Computed values

Within RPBE//rev-vdW-DF2, the reaction Al(Me-amd)(CH3)* → Al(Me-amd)* + CH3* on Ru(10-15) (Me-amd: N,N'-dimethylacetamidinate) (remark: this method puts whole depositions too far uphill) is found to have a reaction energy (each species adsorbed separately) of -0.36 eV.
Interstitial Ti in Ta3N5 [Cmcm] was studied in r²SCAN, where its Bader charge of the Ti atom (defect charge +4) equals 2.06 e, its Bader charge of the Ti atom (defect charge +3) equals 1.85 e, its Bader charge of the Ti atom (defect charge +2) equals 1.70 e, its Bader charge of the Ti atom (defect charge +1) equals 1.62 e and its Bader charge of the Ti atom (defect charge 0) equals 1.58 e.
the polar Pca2₁ phase of HfO₂ with 6.25 cat.% Ce ((111) film at +3% biaxial strain, one quasi-random Hf30Ce2O64 cell, uniform polarization reversal through the tetragonal structure) was studied in r2SCAN+rVV10 (remark: not checked against measurements; the tetragonal structure is distorted), where its switching barrier equals 34.1 meV per formula unit, its energy of the reversed state relative to the start, with the dopants left in place equals -5.6 meV per formula unit, its spontaneous polarization (half the charge switched along c) equals 41.9 μC/cm² and its spontaneous polarization (normal to the film) equals 23.6 μC/cm².
Within binary-encounter-Bethe (BEB) theory on Hartree-Fock orbitals with an ωB97M-V threshold, gaseous InCl(NEtMe) (name: chloro(ethylmethylamido)indium) (remark: not checked against measurements) is found to have a total electron-impact ionization cross section at 10 eV of 0.412 Å², a total electron-impact ionization cross section at 12 eV of 1.19 Å², a total electron-impact ionization cross section at 15 eV of 3.10 Å², a total electron-impact ionization cross section at 20 eV of 6.81 Å², a total electron-impact ionization cross section at 30 eV of 12.0 Å² and a total electron-impact ionization cross section at 50 eV of 16.5 Å².
RP-structured Ba₃Ti₂O₇ ((001) film at 0% biaxial strain, space group Fmm2, the ideal Ruddlesden-Popper cell's axes a ≤ b) was studied in PBEsol on r2SCAN+rVV10 geometries (remark: not checked against measurements), where its mean Born effective charge of Ba along a equals 2.73 e, its mean Born effective charge of Ba along b equals 2.73 e, its mean Born effective charge of Ba along c equals 2.85 e, its mean Born effective charge of Ti along a equals 6.27 e, its mean Born effective charge of Ti along b equals 6.27 e and its mean Born effective charge of Ti along c equals 5.56 e.
the gas-phase reaction [Ga(SiH3)3]2 → 2 Ga(SiH3)3 was studied in a collision-limit estimate on CCSD(T)//PBE0-D3(BJ) (remark: not checked against measurements; at the collision or kT/h limit), where its log10 of an upper bound on the high-pressure rate constant in s⁻¹ (400 °C) equals 13.1.
Within B3LYP-D4/C-PCM with no outer waters, [NbF₇]²⁻ dissolved in water (capped trigonal prismatic, singlet) is found to have a shortest bond length from Nb to F of 1.966 Å and a longest bond length from Nb to F of 2.001 Å.
a free pair of neutral arsenic and antimony atoms (lowest electronic state found, spin-unrestricted) was studied in scalar-relativistic r2SCAN, where its net number of unpaired spins (0.8 Å apart) equals 0.00, its net number of unpaired spins (0.9 Å apart) equals 0.00, its net number of unpaired spins (1 Å apart) equals 0.00, its net number of unpaired spins (1.1 Å apart) equals 0.00, its net number of unpaired spins (1.2 Å apart) equals 0.00 and its net number of unpaired spins (1.3 Å apart) equals 0.00.